Computed values

Calculations on an O atom (bonded to 1 In, 1 Ga and 1 Zn at 1.82 to 2.10 Å) in amorphous InGaZnO4 (cooled at 270 K/ps) (defect-free, quenched sample 2) with r2SCAN with semicore states (remark: such values missed their lab check; a learned potential made the glass) yield a C_Q (e²qQ/h) of ¹⁷O of 5.74 MHz.